formula & symmetry & theory & atomic volume [Å3/atom] \\
\hline
ordered In0.5Ga0.25Al0.25N & Cm & PET-OMAD-S (machine-learned potential) & 13 \\